* trigonal Ag2In3(10-10) surface [P-3m1, trigonal], 12.2 Å film: vdW-DF-cx (remark: doubtful: it includes the strain energy of another functional's geometry) E_surf 0.9 J m-2
* SnGe3 [P63mc], neutral Ge vacancy (next to 1 Ge and 3 Sn), 32-atom cell: GGA-PBEsol theoretical highest occupied to lowest unoccupied eigenvalue gap 0.000 eV
* ZrWS4 [Pc], Sb substituting for S (next to 5 S, 2 W and 2 Zr), 12.5% Sb: SCAN density of states N(E) averaged over approximately EF ± 0.4 eV 0.451 states/eV per atom
* Al2PAs [P-4m2], neutral H interstitial, 32-atom cell, from the pure elements: AM05 (remark: doubtful: it includes the strain energy of another functional's geometry) formation energy E_f 1.8 eV
* monoclinic ordered YBiSe1.5Te1.5 [Cm, monoclinic], 2D sheet, 1 layer: DFT-LDA theoretical band gap 1.3 eV
* rhombohedral MnZnTe2 [R3m, rhombohedral], neutral V(Te) (next to 3 Mn and 1 Zn), 28-atom cell, from the pure elements: DFT-LDA (remark: not the ground state; doubtful: it includes the strain energy of another functional's geometry) formation energy E_f 3.4 eV
* rhombohedral ordered Cd0.5Zn0.5Te [R3m, rhombohedral]: GGA-PBEsol average volume per atom 31 Å³ per atom
* demicheleite-(I) (bismuth sulfide iodide) [Pnma, orthorhombic], neutral Bi(S), 24-atom cell: PBE+D3(BJ) cell spin magnetic moment 1 μ_B, maximum spin magnetic moment on a single atom 0.115 μ_B
* tetragonal ordered Cd0.2Hg0.8S [I-4m2, tetragonal], neutral V(S) (site 3 of 3), 30-atom cell: HSEsol theoretical width of the largest electronic gap close to EF 1.370 eV, theoretical highest occupied to lowest unoccupied eigenvalue gap 1.370 eV
* trigonal YNiAl [P31m, trigonal], Cu(Ni) (9-fold site), 1 in 9: r2SCAN meta-GGA mean dopant–neighbour distance over the 9 closest atoms 2.849 angstrom, per-atom volume change ΔV/V0 0.619 %
* anti-NiAs-type niobium mononitride(11-20) surface, 9.0 Å film: GGA-PBEsol (remark: doubtful: it includes the strain energy of another functional's geometry) E_surf 2.8 J m-2
* tetragonal BaNi2As2 [I4/mmm], (101) surface, 11.6 Å film: r2SCAN meta-GGA (remark: doubtful: it includes the strain energy of another functional's geometry) E_surf 0.7 J m-2